Calculated properties

| compound | space group | method | result |
|---|---|---|---|
| triclinic CoO3V | P-1 | derived from harmonic phonons (r2SCAN+U, with PBEsol+U's Born charges) | harmonic volumetric heat capacity at 298 K (r2SCAN+U) 3.11 MJ/(m³·K) |
| rhombohedral PbS2Sr | R-3m | r2SCAN+rVV10 | density 5.54 g cm⁻³; formation energy ΔEcp relative to the most competing phases 25 meV/atom; crystal binding energy relative to isolated atoms 4.37 eV/atom |
| hexagonal BaKP | P63/mmc | r2SCAN+rVV10 | density 3.72 g cm⁻³; crystal binding energy relative to isolated atoms 3.14 eV/atom |
| tetragonal Au2F12Mg | P-4m2 | r2SCAN+rVV10 | net magnetic moment μ 0.00 μB per atom |